- Cd2SnO4 (Pbam), Co substituting for Cd, 1 in 8: r²SCAN total spin magnetic moment of the cell 3 Bohr magnetons, largest local spin magnetic moment μ_spin 2.659 Bohr magnetons
- monoclinic cadmium mercury zinc selenide CdHgZnSe₃ (#8): HSE06 theoretical bandgap energy 1.04 eV
- monoclinic La-Cr-Al compound LaCr₄Al₈ (#12), cadmium replacing aluminum (14-fold site), 1 in 16: mBEEF average DOS within approximately ±0.4 eV of the Fermi level 0.588 states/eV per atom, spin polarisation in the vicinity of the Fermi level -13.59 %, total spin magnetic moment of the cell 11.1 Bohr magnetons, largest local spin magnetic moment μ_spin 1.895 Bohr magnetons
- A15 AlMo₃ (#223): r²SCAN+D3(BJ)-ATM average DOS within approximately ±0.4 eV of the Fermi level 0.421 states/eV per atom
- Ag5Al (P-3m1), (11-20) surface, 8.7 Å film: HSE06 workfunction 4.12 eV
- tetragonal yttrium platinum arsenide YPt₃As (#107), (100) facet, 8.0 Å film: HSE06 theoretical bandgap energy 0.00 eV
- TbTaO4 (C2/c): HSE12 magnetic moment 1.00 μB per atom
- monoclinic AgGeP₃Si (#8), (010) facet, 7.5 Å film: r²SCAN average nearest-neighbor distance ⟨dNN⟩ 2.284 Å, extent of the slab's atomic coordinates along the surface normal 6.718 Å, minimum distance between any two atoms 2.192 Å
- Cu2In2Sb (C2/m), Pt substituting for Cu, 1 in 12: LDA average DOS within approximately ±0.4 eV of the Fermi level 0.401 states/eV per atom
- monoclinic Ti-Nb compound TiNb₁₀ (#12), (001) facet, 18.5 Å film: r²SCAN+D3(BJ)-ATM theoretical bandgap energy 0.00 eV
- trigonal Fe-Co-Ni compound FeCoNi₂ (#164), (112̄0) facet, 3.7 Å film: r²SCAN+rVV10 average DOS within approximately ±0.2 eV of the Fermi level 0.905 states/eV per atom, spin polarisation in the vicinity of the Fermi level -67.16 %, largest local spin magnetic moment μ_spin 3.177 Bohr magnetons
- Mo2Rh5Co (Amm2), neutral Mo-on-Rh antisite (site 2 of 3), 32-atom cell: PBEsol average outward movement of the atoms coordinating the defect site 0.001 Å, largest host-atom relaxation distance 0.016 Å